Calculated properties

Crystal, Space group, Method, Result
Na2PtGe, P63/mmc, r²SCAN+rVV10, density 6.28 g/cm³; cohesive energy 3.43 eV/atom; states at Fermi level 0.463 per eV per atom
Fe3NiAs2, Pm, r²SCAN, largest atomic moment 3.02 μB; magnetisation 0.00 T; size of the spin polarisation at Fermi level 0.0 %; lead of parallel spins over the best other order -35 meV per magnetic atom
RbP2N3Se, P21, r²SCAN+rVV10, bulk modulus 43 GPa
Na10Mn13P12, Pmm2, r²SCAN, formation energy -0.66 eV per atom